Formula	Space group	Case	Functional	Result
CoHoPd8	P4/m, tetragonal	-	a learned potential, quasi-harmonic to first order, on a structure that the potential relaxed and DFT didn't	MLIP-predicted c-axis CTE at 300 K 14.8 10⁻⁶/K
KTaB<sub>2</sub>O<sub>6</sub>	R-3, no. 148	-	r²SCAN+rVV10	magnetization M 0.00 μB per atom
LiNbO3-type zinc metastannate	-	-	r²SCAN+rVV10	magnetization M 0.00 μB per atom
PbNa<sub>2</sub>SeBr<sub>2</sub>	I4/mmm, no. 139	-	r²SCAN, averaged at 300 K	direction-averaged hole mass 0.18 m0
Pb<sub>4</sub>Ca<sub>2</sub>Se<sub>3</sub>Br<sub>6</sub>	P-3m1, no. 164	-	r²SCAN+rVV10	heat of formation -1.38 eV per atom
V<sub>12</sub>Sr<sub>19</sub>O<sub>49</sub>	P3, no. 143	no spin	r2SCAN meta-GGA	heat of formation -3.08 eV per atom
Li2Be3Si	R-3m	-	r2SCAN meta-GGA	room-temperature resistivity 9.5 μΩ-cm
TeSeO4	Ima2	-	r2SCAN meta-GGA	calculated Kane energy at the minimum direct band gap 2.47 eV
AuPt<sub>2</sub>Ca<sub>3</sub>As<sub>3</sub>	P-6m2, no. 187	-	DFT (PBEsol)	heat of formation -0.96 eV per atom
filled beta-cristobalite-type TaCsN<sub>2</sub>	Fd-3m, no. 227	-	r2SCAN meta-GGA	cell volume per atom 21.9 Å3/atom
Nb<sub>2</sub>CaSr<sub>3</sub>O<sub>9</sub>	P-3c1, no. 165	-	r2SCAN meta-GGA	r2SCAN-calculated ε<sub>inf</sub> 4.18
ZnMgGeSe<sub>4</sub>	I-4, no. 82	-	HSE06 hybrid DFT	calculated min. direct gap 2.89 eV